DFT results

With r2SCAN meta-GGA, we obtain for orthorhombic B₂GeO₈Tb₂ (space group Pbcn) a rms displacement at 298 K (Tb, a) of 0.060 Å, a rms displacement at 298 K (Tb, b) of 0.063 Å, a rms displacement at 298 K (Tb, c) of 0.074 Å, a rms displacement at 298 K (Ge, a) of 0.057 Å, a rms displacement at 298 K (Ge, b) of 0.062 Å and a rms displacement at 298 K (Ge, c) of 0.066 Å.
With r2SCAN meta-GGA, we obtain for Y6Al2SiS14 (space group P3) a rms displacement at 298 K (Y, c) of 0.100 Å, a rms displacement at 298 K (Y, perpendicular to c) of 0.088 Å, a rms displacement at 298 K (Al, c) of 0.092 Å, a rms displacement at 298 K (Al, perpendicular to c) of 0.087 Å, a rms displacement at 298 K (Si, c) of 0.074 Å and a rms displacement at 298 K (Si, perpendicular to c) of 0.084 Å.
Calculations on rhombohedral As₆Ca₈Sr (space group R3̄) with r2SCAN+rVV10 yield a rms displacement at 298 K (Sr, c) of 0.103 Å, a rms displacement at 298 K (Sr, perpendicular to c) of 0.115 Å, a rms displacement at 298 K (Ca, c) of 0.128 Å, a rms displacement at 298 K (Ca, perpendicular to c) of 0.111 Å, a rms displacement at 298 K (As, c) of 0.117 Å and a rms displacement at 298 K (As, perpendicular to c) of 0.100 Å.
With r2SCAN meta-GGA, we obtain for orthorhombic La₂O₄SiTe (space group Pbcm) a rms displacement at 298 K (O, a) of 0.082 Å, a rms displacement at 298 K (O, b) of 0.088 Å, a rms displacement at 298 K (O, c) of 0.083 Å, a rms displacement at 298 K (Te, a) of 0.078 Å, a rms displacement at 298 K (Te, b) of 0.100 Å and a rms displacement at 298 K (Te, c) of 0.089 Å.
Calculations on monoclinic Co₂O₇P₂ (space group P2₁/c) with r2SCAN+U yield a rms displacement at 298 K (O, a) of 0.099 Å, a rms displacement at 298 K (O, b) of 0.098 Å and a rms displacement at 298 K (O, c) of 0.101 Å.
Calculations on orthorhombic ordered BaTe₀.₇₅Se₀.₂₅ (space group Pmmm) with r2SCAN+rVV10 yield a rms displacement at 298 K (Se, a) of 0.112 Å, a rms displacement at 298 K (Se, b) of 0.126 Å and a rms displacement at 298 K (Se, c) of 0.115 Å.
Calculations on monoclinic Ba₃C₅F₂La₂O₁₅ (space group C2/m) with r2SCAN meta-GGA yield a rms displacement at 298 K (Ba, a) of 0.096 Å, a rms displacement at 298 K (Ba, b) of 0.100 Å, a rms displacement at 298 K (Ba, c) of 0.092 Å, a rms displacement at 298 K (La, a) of 0.076 Å, a rms displacement at 298 K (La, b) of 0.073 Å and a rms displacement at 298 K (La, c) of 0.080 Å.
Calculations on monoclinic BaCo₃O₁₄P₄ (space group P2₁/c) with r2SCAN+U yield a rms displacement at 298 K (Ba, a) of 0.082 Å, a rms displacement at 298 K (Ba, b) of 0.107 Å, a rms displacement at 298 K (Ba, c) of 0.081 Å, a rms displacement at 298 K (Co, a) of 0.077 Å, a rms displacement at 298 K (Co, b) of 0.089 Å and a rms displacement at 298 K (Co, c) of 0.075 Å.
Calculations on U2(C2O4)F6·2H2O (space group C2/c) with r2SCAN+U yield a rms displacement at 298 K (F, a) of 0.112 Å, a rms displacement at 298 K (F, b) of 0.117 Å and a rms displacement at 298 K (F, c) of 0.105 Å.
Calculations on orthorhombic GaS₆Y₃ (space group Cmc2₁) with r2SCAN meta-GGA yield a rms displacement at 298 K (S, a) of 0.090 Å, a rms displacement at 298 K (S, b) of 0.093 Å and a rms displacement at 298 K (S, c) of 0.090 Å.
Calculations on monoclinic BaLa₂O₁₄Te₅ (space group C2/c) with r2SCAN meta-GGA yield a rms displacement at 298 K (Ba, a) of 0.130 Å, a rms displacement at 298 K (Ba, b) of 0.134 Å, a rms displacement at 298 K (Ba, c) of 0.082 Å, a rms displacement at 298 K (La, a) of 0.085 Å, a rms displacement at 298 K (La, b) of 0.087 Å and a rms displacement at 298 K (La, c) of 0.080 Å.
With r2SCAN meta-GGA, we obtain for orthorhombic AuNa₂O₂Rb (space group Pnnm) a rms displacement at 298 K (Au, a) of 0.102 Å, a rms displacement at 298 K (Au, b) of 0.125 Å, a rms displacement at 298 K (Au, c) of 0.101 Å, a rms displacement at 298 K (O, a) of 0.125 Å, a rms displacement at 298 K (O, b) of 0.142 Å and a rms displacement at 298 K (O, c) of 0.115 Å.